Calculations on the (101) facet of Ag2In2Sn (P4/mbm) (7.6 Å film) with HSE06 hybrid DFT (remark: doubtful) yield a density of states within about 0.2 eV of the Fermi level of 0.282 states/eV per atom.

Calculations on Pd2InGa (P6_3/mmc) with r²SCAN-L yield a density of states within about 0.4 eV of the Fermi level of 0.300 states/eV per atom.

With HSE06 hybrid DFT, we obtain for the (001) surface of ZrTa8Nb2 (C2/m) (14.3 Å film) a work function of 3.77 eV.

With DFT-LDA, we obtain for a neutral Pd_Bi center in Bi2Pd (Fm-3m) (24-atom cell, Pd-rich) a formation energy of 0.73 eV.